Simulation summary

* HfO2:Ca (Pca2₁, 3.12% cation-site substitution, 1.56% of O sites vacant for charge balance), (001) epitaxial film, biaxial strain of -2%, alloy modelled by one Hf31CaO63 SQS, spatially uniform switching where the spacer layers turn polar and the polar layers turn into spacers: r2SCAN+rVV10 (remark: this method missed its lab check; real films switch at far lower fields) intrinsic coercive field from the path's steepest slope (forward) 15.5 MV/cm, intrinsic coercive field from the path's steepest slope (backward) 15.1 MV/cm
* polar orthorhombic (Pca21) HfO2 with Sc on 6.25% of the cation sites, compensating vacancies on 1.56% of the O sites and uncompensated vacancies on 1.56% of the O sites, stress-free, one quasi-random Hf30Sc2O62 cell, uniform polarization reversal through the tetragonal structure: DFT (LDA) (remark: the same calculation in r2SCAN+rVV10 missed its lab check; real films switch at far lower fields) intrinsic coercive field from the path's steepest slope (forward) 15.6 MV/cm, intrinsic coercive field from the path's steepest slope (backward) 14.5 MV/cm
* polar orthorhombic (Pca21) ZrO2 with Co on 3.12% of the cation sites and compensating vacancies on 1.56% of the O sites, stress-free, one quasi-random Zr31CoO63 cell, uniform polarization reversal through the tetragonal structure: DFT-r2SCAN (remark: the same calculation in r2SCAN+rVV10 missed its lab check; real films switch at far lower fields) intrinsic coercive field from the path's steepest slope (forward) 8.4 MV/cm, intrinsic coercive field from the path's steepest slope (backward) 6.6 MV/cm
* wurtzite GaN with Sc on 50% of the cation sites, with the dopants filling whole columns along c, stress-free, Ga24Sc24N48 cell, uniform polarization reversal through the layered hexagonal structure: r2SCAN+rVV10 (remark: this method missed its lab check; real films switch at far lower fields) intrinsic coercive field from the path's steepest slope (forward) 10.7 MV/cm, intrinsic coercive field from the path's steepest slope (backward) 10.7 MV/cm
* HfO2:Be (Pca2₁, 6.25% cation-site substitution, 3.12% of O sites vacant for charge balance), σ = 0, Hf30Be2O62 SQS (one configuration), homogeneous P reversal through Pbcm, O anions traversing the metal planes: DFT-PBEsol (remark: the same calculation in r2SCAN+rVV10 missed its lab check; real films switch at far lower fields) intrinsic coercive field from the path's steepest slope (forward) 21.3 MV/cm, intrinsic coercive field from the path's steepest slope (backward) 14.5 MV/cm
* polar orthorhombic (Pca21) Hf0.5Zr0.5O2 with Ge on 6.25% of the cation sites, (111) film at 0% biaxial strain, one quasi-random Hf15Zr15Ge2O64 cell, uniform polarization reversal with oxygen crossing the cation planes, through Pbcm: r2SCAN+rVV10 (remark: this method missed its lab check; real films switch at far lower fields) intrinsic coercive field from the path's steepest slope (forward) 17.9 MV/cm, intrinsic coercive field from the path's steepest slope (backward) 19.2 MV/cm
* cation-codoped polar orthorhombic ZrO2 containing Ga (3.12% of cation sites) and Ta (3.12% of cation sites), all stresses relaxed to zero, one SQS model Zr30GaTaO64, homogeneous (not domain-wall) switching with polar and spacer layers swapped: DFT-PBEsol (remark: the same calculation in r2SCAN+rVV10 missed its lab check; another path to the same state is lower; real films switch at far lower fields) intrinsic coercive field from the path's steepest slope (forward) 13.3 MV/cm, intrinsic coercive field from the path's steepest slope (backward) 13.3 MV/cm
* polar orthorhombic (Pca21) Hf0.5Zr0.5O2 with Y on 6.25% of the cation sites and compensating vacancies on 1.56% of the O sites, (001) film at -2% biaxial strain, one quasi-random Hf15Zr15Y2O63 cell, uniform polarization reversal through the tetragonal structure: DFT-r2SCAN (remark: the same calculation in r2SCAN+rVV10 missed its lab check; real films switch at far lower fields) intrinsic coercive field from the path's steepest slope (forward) 10.6 MV/cm, intrinsic coercive field from the path's steepest slope (backward) 7.5 MV/cm
* wurtzite Zn0.67Mg0.33O with Na on 4.17% of the cation sites and compensating vacancies on 2.08% of the O sites, stress-free, single Zn30Mg16Na2O47 special quasirandom structure, collective polarization reversal through the hexagonal-BN-like intermediate: DFT-r2SCAN (remark: the same calculation in r2SCAN+rVV10 missed its lab check; real films switch at far lower fields) intrinsic coercive field from the path's steepest slope (forward) 11.4 MV/cm, intrinsic coercive field from the path's steepest slope (backward) 11.4 MV/cm
* ZrO2:Ti (Pca2₁, Ti on 6.25% of cation sites), uniform switching through the tetragonal structure, (111) film, ε_biax = -3%, one quasirandom Zr30Ti2O64 cell: DFT-r2SCAN (remark: the same calculation in r2SCAN+rVV10 missed its lab check; real films switch at far lower fields) intrinsic coercive field from the path's steepest slope (forward) 6.0 MV/cm, intrinsic coercive field from the path's steepest slope (backward) 10.4 MV/cm
* HfO2:Mg (Pca2₁, 3.12% cation-site substitution, 1.56% of O sites vacant for charge balance), uniform switching through the tetragonal structure, (111) film, ε_biax = -3%, one quasirandom Hf31MgO63 cell: DFT (LDA) (remark: the same calculation in r2SCAN+rVV10 missed its lab check; real films switch at far lower fields) intrinsic coercive field from the path's steepest slope (forward) 11.5 MV/cm, intrinsic coercive field from the path's steepest slope (backward) 8.0 MV/cm
* cation-codoped polar orthorhombic Hf0.5Zr0.5O2 containing La (6.25% of cation sites) and Ta (6.25% of cation sites), all stresses relaxed to zero, one SQS model Hf14Zr14La2Ta2O64, homogeneous (not domain-wall) switching with polar and spacer layers swapped: DFT-PBEsol (remark: the same calculation in r2SCAN+rVV10 missed its lab check; another path to the same state is lower; real films switch at far lower fields) intrinsic coercive field from the path's steepest slope (forward) 11.5 MV/cm, intrinsic coercive field from the path's steepest slope (backward) 10.9 MV/cm
* ZrO2:Y (Pca2₁, 6.25% cation-site substitution, 1.56% of O sites vacant for charge balance), uniform switching through the tetragonal structure, (001) film, ε_biax = -2%, one quasirandom Zr30Y2O63 cell: DFT (LDA) (remark: the same calculation in r2SCAN+rVV10 missed its lab check; real films switch at far lower fields) intrinsic coercive field from the path's steepest slope (forward) 10.2 MV/cm, intrinsic coercive field from the path's steepest slope (backward) 9.7 MV/cm
* cation-codoped polar orthorhombic HfO2 containing Y (12.5% of cation sites) and Ta (12.5% of cation sites), zero stress, single Hf24Y4Ta4O64 SQS, homogeneous polarization switching via the tetragonal phase: DFT-PBEsol (remark: the same calculation in r2SCAN+rVV10 missed its lab check; real films switch at far lower fields) intrinsic coercive field from the path's steepest slope (forward) 12.7 MV/cm, intrinsic coercive field from the path's steepest slope (backward) 14.6 MV/cm
* wurtzite GaN with 33.3% Y on the cation sublattice, (0001)-oriented film at -2% epitaxial strain, biaxial, one Ga32Y16N48 special quasirandom structure, uniform switching through the hexagonal layered (h-BN-type) phase: DFT-r2SCAN (remark: the same calculation in r2SCAN+rVV10 missed its lab check; real films switch at far lower fields) intrinsic coercive field from the path's steepest slope (forward) 33.1 MV/cm, intrinsic coercive field from the path's steepest slope (backward) 35.6 MV/cm
* wurtzite-structure GaN containing 16.7 at.% magnesium and 8.33 at.% niobium relative to total cations, stress-free, single Ga36Mg8Nb4N48 special quasirandom structure, collective polarization reversal through the hexagonal-BN-like intermediate: DFT-r2SCAN (remark: the same calculation in r2SCAN+rVV10 missed its lab check; real films switch at far lower fields) intrinsic coercive field from the path's steepest slope (forward) 32.8 MV/cm, intrinsic coercive field from the path's steepest slope (backward) 30.9 MV/cm